DFT results

SevenNet-0 (machine-learned potential) run on CoAg3 (Cmmm) finished: formation enthalpy = 0.3 eV/atom
BLYP run on TaNbO5 (C2/m) finished: theoretical band-gap energy = 1.7 eV
DFT-PBEsol run on WReO6, sheet finished: average nearest-neighbor distance = 1.810 Å, thickness between the outermost atoms = 6.273 Å, lattice constant a = 3.742 Å, unit-cell edge length b = 3.769 Å, mean distance between the rhenium site and the 5 closest atoms = 1.866 Å
RPBE run on hafnium silicate (HfSiO4) (I-4m2), +1.5% biaxial strain parallel to (001), zero out-of-plane strain finished: theoretical direct gap Eg,dir = 4.066 eV
DFT-PBEsol run on C14 ZrMn2 finished: mean atomic volume = 14 Å³/atom
MACE-MPA-0 (machine-learned potential) run on 2H-germanium finished: elastic constant C44 = 41.48 GPa, Poisson's ratio (Hill) = 0.246, Vickers hardness (empirical model) = 7.097 GPa, longitudinal wave velocity of the polycrystalline aggregate = 5.221 km s⁻¹, polycrystalline shear wave velocity = 3.031 km s⁻¹, ΘD (elastic) = 349.2 K [expt.: Ge (Fd-3m): Poisson's ratio 0.28, microindentation hardness 800 kgf/mm² (single crystal), longitudinal speed of sound 5400 m/s, or 5.4 km/s, transverse speed of sound 3.26 km/s; Ge (phase not stated): Debye temperature 374 K (low-temperature value)]
DFT-PBEsol run on ordered Cd0.5Zn0.5Mn2O4 (F222), under biaxial strain of +1.5% in the (001) plane finished: net spin moment = 0.0 μB per atom
RPBE run on 3C-aluminum nitride, uniaxial strain ∥ [001]: +2% finished: E_strained − E_unstrained = 2.543 meV per atom, axial stress under uniaxial loading (tensile positive) = 3.881 GPa
WC run on K6CdCl8 (Fm-3m) finished: theoretical direct gap Eg,dir = 4.096 eV
DFT-PBE run on ordered SnTe0.5S0.5 (P4/mmm) finished: polycrystalline shear modulus in the Voigt-Reuss-Hill approximation = 26.99 GPa, VRH Young's modulus = 67.47 GPa, elastic constant C11 = 80.96 GPa, elastic constant C12 = 46.27 GPa, elastic constant C13 = 8.41 GPa, elastic constant C33 = 117.0 GPa
DFT-r2SCAN run on Ge2Si3C3Sn2 (P3m1) finished: density of states within about 0.2 eV of the Fermi energy = 0.140 states/eV per atom
DFT-PBE run on wurtzite zinc oxide finished: polycrystalline shear modulus in the Voigt-Reuss-Hill approximation = 40.22 GPa, VRH Young's modulus = 109.2 GPa, elastic constant C11 = 184.5 GPa, elastic constant C12 = 106.0 GPa, elastic constant C13 = 91.67 GPa [expt.: shear modulus 45 GPa (wurtzite), Young's modulus 126 GPa (wurtzite, single crystal, average computed from measured stiffnesses), C11 209.7 GPa (single crystal), C12 117.7 GPa (wurtzite, 298 K), C13 106.1 GPa (hexagonal)]